DFT results

HSE06 run on Gd7HfV7SiO32 (space group Fmm2) finished: ρ_calc = 5.64 g cm⁻³, E_hull (compound itself excluded from the hull) = 22 meV/atom
r2SCAN+U+rVV10 run on NaCuO2 (space group Cmcm) finished: ρ_calc = 3.92 g cm⁻³, E_hull (compound itself excluded from the hull) = 24 meV/atom
r2SCAN run on Sr5Sn3 (space group I4/mcm) finished: ρ_calc = 4.33 g cm⁻³, E_hull (compound itself excluded from the hull) = 4 meV/atom, cohesive energy = 3.10 eV per atom, D(E_F) = 0.17 per eV per atom
r2SCAN run on CaAg3Zn2V2O12 (space group Pn-3) finished: ρ_calc = 6.16 g cm⁻³, E_hull (compound itself excluded from the hull) = 103 meV/atom, cohesive energy = 4.42 eV per atom, D(E_F) = 0.33 per eV per atom
r2SCAN+U run on Ba2CaLaFe4O10 (space group Pmmm) finished: ρ_calc = 5.85 g cm⁻³, E_hull (compound itself excluded from the hull) = 22 meV/atom
r2SCAN+rVV10 run on GaB4As5 (space group I-4m2) finished: ρ_calc = 5.33 g cm⁻³, E_hull (compound itself excluded from the hull) = 118 meV/atom, cohesive energy = 4.42 eV per atom
r2SCAN+D4 run on GeSb2Se4 (space group R3m) finished: ρ_calc = 5.74 g cm⁻³, E_hull (compound itself excluded from the hull) = 44 meV/atom
r2SCAN+rVV10 run on CsNi27Ge9Te18 (space group P-6m2) finished: ρ_calc = 6.06 g cm⁻³, E_hull (compound itself excluded from the hull) = 52 meV/atom, cohesive energy = 4.15 eV per atom, D(E_F) = 0.50 per eV per atom
r2SCAN run on Lu2Ni2O7 (space group Fd-3m) finished: ρ_calc = 8.46 g cm⁻³, E_hull (compound itself excluded from the hull) = -17 meV/atom, cohesive energy = 5.73 eV per atom
r2SCAN run on rhombohedral HgTiO3 (space group R3c) finished: ρ_calc = 8.54 g cm⁻³, E_hull (compound itself excluded from the hull) = 71 meV/atom, cohesive energy = 4.82 eV per atom
r2SCAN run on WNiPt (space group Pmmn) finished: ρ_calc = 17.57 g cm⁻³, cohesive energy = 6.27 eV per atom, D(E_F) = 0.54 per eV per atom
r2SCAN+rVV10 run on Bi4TeSe5 (space group P-3m1) finished: ρ_calc = 7.39 g cm⁻³, E_hull (compound itself excluded from the hull) = 27 meV/atom, cohesive energy = 3.01 eV per atom